{"formula": "tetragonal ordered Mg0.5Hg0.5SnP2", "sg": "I-4", "case": "under uniaxial strain of -1.6% in the [001] direction", "xc": "PBEsol", "energy relative to the unstrained cell [meV/atom]": 0.934, "uniaxial stress, positive in tension [GPa]": -0.735}
{"formula": "L12 Rh3V", "case": "under uniaxial strain of -1.5% in the [111] direction", "xc": "MACE-MPA-0 (machine-learned potential)", "energy relative to the unstrained cell [meV/atom]": 4.332, "uniaxial stress, positive in tension [GPa]": -6.668}
{"formula": "CaWO4", "sg": "I41/a", "case": "+3% uniaxial strain along [001]", "xc": "PBEsol", "energy relative to the unstrained cell [meV/atom]": 3.612, "uniaxial stress, positive in tension [GPa]": 2.940}
{"formula": "tetragonal Ga2InP2As", "sg": "I-4m2", "case": "+3.6% biaxial (001) strain at constant perpendicular cell length", "xc": "r²SCAN", "energy relative to the unstrained cell [meV/atom]": 28.30, "mean in-plane stress, positive in tension [GPa]": 5.190}
{"formula": "orthorhombic Al2InB2N5", "sg": "Imm2", "case": "ε = +3% along [001], all other strain components zero", "xc": "r²SCAN", "energy relative to the unstrained cell [meV/atom]": 11.53, "uniaxial stress, positive in tension [GPa]": 13.22}
{"formula": "tetragonal Al2BAs3", "sg": "I-4m2", "case": "biaxial ε∥ = +1.5%, (001) plane", "xc": "PBEsol", "energy relative to the unstrained cell [meV/atom]": 3.774, "mean in-plane stress, positive in tension [GPa]": 2.019}
{"formula": "orthorhombic Cu2SiS3", "sg": "Imm2", "case": "biaxial ε∥ = -1.5%, (010) plane", "xc": "MACE-MPA-0 (machine-learned potential)", "energy relative to the unstrained cell [meV/atom]": 3.496, "mean in-plane stress, positive in tension [GPa]": -2.126}
{"formula": "orthorhombic ordered In2S2Te0.5Se0.5", "sg": "Imm2", "case": "+3% shear, axes [010] and [001]", "xc": "CHGNet 0.3.0 (machine-learned potential)", "energy relative to the unstrained cell [meV/atom]": 0.301, "shear stress [GPa]": 0.110}
{"formula": "tetragonal ordered CuIn0.5Ga0.5Se2", "sg": "I-4", "case": "ε = +2% along [110], all other strain components zero", "xc": "PBEsol", "energy relative to the unstrained cell [meV/atom]": 2.977, "uniaxial stress, positive in tension [GPa]": 2.076}
{"formula": "MgHgZn2S4", "sg": "R3m", "case": "-1.2% biaxial strain in the (0001) plane", "xc": "PET-MAD-S 1.6+D3(BJ) (machine-learned potential)", "energy relative to the unstrained cell [meV/atom]": 2.246, "mean in-plane stress, positive in tension [GPa]": -1.414}
{"formula": "In2AlGaAs2Sb2", "sg": "Pm", "case": "+1.5% biaxial strain in the (001) plane", "xc": "PBEsol", "energy relative to the unstrained cell [meV/atom]": 3.777, "mean in-plane stress, positive in tension [GPa]": 1.449}
{"formula": "trigonal Al2BPAs2", "sg": "P3m1", "case": "biaxial ε∥ = -1%, (0001) plane", "xc": "MACE-MPA-0 (machine-learned potential)", "energy relative to the unstrained cell [meV/atom]": 1.563, "mean in-plane stress, positive in tension [GPa]": -1.285}
{"formula": "cubic diamond (C)", "case": "biaxial ε∥ = +3%, (110) plane", "xc": "PET-OMat-S+D3(BJ) (machine-learned potential)", "energy relative to the unstrained cell [meV/atom]": 35.99, "mean in-plane stress, positive in tension [GPa]": 32.23}
{"formula": "Cs2PbCl2At2", "sg": "I4/mmm", "case": "+1% uniaxial strain along [110]", "xc": "PET-MAD-S 1.6 (machine-learned potential)", "energy relative to the unstrained cell [meV/atom]": 0.351, "uniaxial stress, positive in tension [GPa]": 0.244}
{"formula": "rock-salt SnTe", "sg": "Fm-3m", "case": "+1% uniaxial strain along [110]", "xc": "BLYP", "energy relative to the unstrained cell [meV/atom]": 0.531, "uniaxial stress, positive in tension [GPa]": 0.474}
{"formula": "trigonal ordered Sc0.25Ga0.5Al0.25N", "sg": "P3m1", "case": "biaxial ε∥ = -4.5%, (0001) plane", "xc": "OFR2", "energy relative to the unstrained cell [meV/atom]": 59.64, "mean in-plane stress, positive in tension [GPa]": -18.81}